Simulation summary

triclinic ordered InPSTe2.5Se0.5 in P1, +0.5% uniaxial strain along [010] by PBEsol → elastic strain energy 0.053 meV atom⁻¹, uniaxial tensile stress (negative in compression) 0.105 GPa
trigonal Cd3Hg3Se5Te in P3m1, -1% biaxial strain in the (10-10) plane by r2SCAN → elastic strain energy 1.073 meV atom⁻¹, mean in-plane stress (negative in compression) -0.604 GPa
monoclinic ordered In0.5Ga0.25Al0.25P in Cm, -3.6% biaxial strain in the (100) plane, other dimensions held by LDA → elastic strain energy 38.65 meV atom⁻¹, mean in-plane stress (negative in compression) -8.129 GPa
orthorhombic LaGeN2F in Cmcm, -1.6% uniaxial strain along [100] by PBEsol → elastic strain energy 1.436 meV atom⁻¹, uniaxial tensile stress (negative in compression) -1.889 GPa
orthorhombic dicalcium cuprate in Immm, +0.5% uniaxial strain along [001] by PET-MAD-S 1.6 (machine-learned potential) → elastic strain energy 0.200 meV atom⁻¹, uniaxial tensile stress (negative in compression) 1.034 GPa
hexagonal YPdP in P63/mmc, +3% biaxial strain in the (0001) plane by HSE06 → elastic strain energy 30.72 meV atom⁻¹, mean in-plane stress (negative in compression) 8.284 GPa
SiO2 in C2, -1.5% uniaxial strain along [100] by LDA → elastic strain energy 0.490 meV atom⁻¹, uniaxial tensile stress (negative in compression) -0.635 GPa
monoclinic ordered In0.5Ga0.5As in Cm, -0.75% biaxial strain in the (001) plane by r2SCAN → elastic strain energy 1.039 meV atom⁻¹, mean in-plane stress (negative in compression) -0.878 GPa
orthorhombic YSeI in Pmmn, -1% biaxial strain in the (001) plane by rVV10 → elastic strain energy 1.763 meV atom⁻¹, mean in-plane stress (negative in compression) -0.789 GPa
hexagonal ordered GaTe0.5S0.5 in P63mc, +2.4% biaxial strain in the (0001) plane, other dimensions held by MACE-MPA-0+D3(BJ) (machine-learned potential) → elastic strain energy 7.757 meV atom⁻¹, mean in-plane stress (negative in compression) 1.932 GPa
tetragonal Zn2GeTe4 in I-42m, +1.5% uniaxial strain along [100] by PBEsol → elastic strain energy 0.670 meV atom⁻¹, uniaxial tensile stress (negative in compression) 0.485 GPa
MgZr2Rh in P4mm, +1.5% uniaxial strain along [110], other dimensions held by PET-OMAD-S (machine-learned potential) → elastic strain energy 2.480 meV atom⁻¹, uniaxial tensile stress (negative in compression) 2.540 GPa
BaScGeF in P4/nmm, +2% biaxial strain in the (110) plane, other dimensions held by BEEF-vdW → elastic strain energy 4.953 meV atom⁻¹, mean in-plane stress (negative in compression) 1.616 GPa
In5NP3As in Imm2, -3% uniaxial strain along [100] by SevenNet-l3i5 (machine-learned potential) → elastic strain energy 5.690 meV atom⁻¹, uniaxial tensile stress (negative in compression) -2.435 GPa
tetragonal In2Ga2BAs5 in I-4m2, +4.5% uniaxial strain along [110], other dimensions held by r2SCAN → elastic strain energy 14.92 meV atom⁻¹, uniaxial tensile stress (negative in compression) 4.539 GPa
monoclinic Ba2Sn3O8 in C2/m, +1.5% biaxial strain in the (001) plane, other dimensions held by SevenNet-l3i5 (machine-learned potential) → elastic strain energy 4.570 meV atom⁻¹, mean in-plane stress (negative in compression) 2.801 GPa
orthorhombic HRhS2 in Pmn21, +2% biaxial strain in the (010) plane by vdW-DF-cx → elastic strain energy 6.586 meV atom⁻¹, mean in-plane stress (negative in compression) 3.404 GPa
monoclinic Ba2CuAgCd2S5 in Cm, +1.5% biaxial strain in the (001) plane by r2SCAN → elastic strain energy 3.058 meV atom⁻¹, mean in-plane stress (negative in compression) 1.359 GPa
SbS2 in C2/m, -1% biaxial strain in the (001) plane by PET-MAD-S 1.6+D3(BJ) (machine-learned potential) → elastic strain energy 1.358 meV atom⁻¹, mean in-plane stress (negative in compression) -0.956 GPa
rhombohedral ordered Cd0.4Zn0.6Se0.6Te0.4 in R3m, +0.5% biaxial strain in the (11-20) plane by PBEsol → elastic strain energy 0.368 meV atom⁻¹, mean in-plane stress (negative in compression) 0.447 GPa
tetragonal CuGaCl4 in I-4, -2% biaxial strain in the (001) plane by MACE-MPA-0 (machine-learned potential) (remark: doubtful: it relaxed to a cell whose proportions differ from the given one's by over 8%) → elastic strain energy 0.539 meV atom⁻¹, mean in-plane stress (negative in compression) -0.152 GPa
monoclinic NaAlSe2 in C2/c, +0.8% biaxial strain in the (001) plane by r2SCAN → elastic strain energy 0.270 meV atom⁻¹, mean in-plane stress (negative in compression) 0.217 GPa
BaCaAs2 in P-6m2, -1% uniaxial strain along [1-100] by PBEsol → elastic strain energy 0.560 meV atom⁻¹, uniaxial tensile stress (negative in compression) -0.557 GPa
rhombohedral ordered Si0.5Ge0.5 in R-3m, -0.75% biaxial strain in the (0001) plane by WC → elastic strain energy 1.539 meV atom⁻¹, mean in-plane stress (negative in compression) -1.497 GPa